Computed values

Formula; Space group; Functional; Density of states within about 0.4 eV of the Fermi level [states/eV per atom]; Largest spin moment on one atom [μB]
WFe; Cmmm; r²SCAN; 0.651; 2.442